According to PBEsol, L12 Pt₃Pb has a bulk modulus B of 204 GPa.

At the r²SCAN+rVV10 level, the rhombohedral Sn₃Te₄ (0001) surface [#166] shows a work function Φ of 4.99 eV.

According to r2SCAN, the orthorhombic Mn₅Fe (151) surface [#65] has a specific surface energy of 2.00 J/m².

At the HSE06 level, monoclinic TlZnAsO₄ [#4] shows a calculated minimum direct energy gap of 4.72 eV.

At the r2SCAN level, tetragonal ZrTiAs [#139] shows a cell volume per atom of 17.7 Å^3/atom.

At the r²SCAN+rVV10 level, BaSrCuSi [R3m] shows an E_form of -0.33 eV/atom.

At the r²SCAN, from the optical spectrum level, tetragonal Nb₅SiB₂ [#140] shows an intraband plasma frequency of 3.11 eV.

According to r²SCAN+rVV10, Co2Ga2Ge [P-3m1] has a bulk modulus B of 169 GPa.